Simulation summary

Formula & Symmetry & Case & Theory & Density of states within about 0.4 eV of the Fermi level [states/eV per atom] \\
\hline
ScTiNi4Al2 & P4/mmm & Zr substituting for Ti, 1 in 4 & DFT-PBEsol & 0.676 \\